Simulation summary

According to CCSD(T)//PBE0-D3(BJ), the gas-phase reaction Ag(Me-amd) → Ag + Me-amd (Me-amd: N,N'-dimethylacetamidinato) (remark: not checked against measurements; the program warned about an electronic state) has a bond dissociation enthalpy at 298 K of 212.9 kJ/mol.

According to RPBE//rev-vdW-DF2, the loss of one H atom from adsorbed SiH₂N(CH₃)₂ to the Mo(321) surface, leaving SiHN(CH₃)₂* and H* has an activation energy from the adsorbed reactant of 0.12 eV.